At the r²SCAN+rVV10 level, a free-standing (100) slab of polar orthorhombic (Pca21) ZrO₂ with 6 cation layers (polarization axis c, +1.5% applied biaxial strain, adsorbate-free) (remark: this method missed its lab check; it may have no barrier to the lower form; only metastable) shows a surface relaxation of the metal-layer spacing d_1,2 compared with the bulk crystal (first layer outermost, mean of both surfaces) of 1.2 %, a surface relaxation of the metal-layer spacing d_2,3 compared with the bulk crystal (first layer outermost, mean of both surfaces) of 0.9 % and a surface relaxation of the metal-layer spacing d_3,4 compared with the bulk crystal (first layer outermost, mean of both surfaces) of 0.7 %.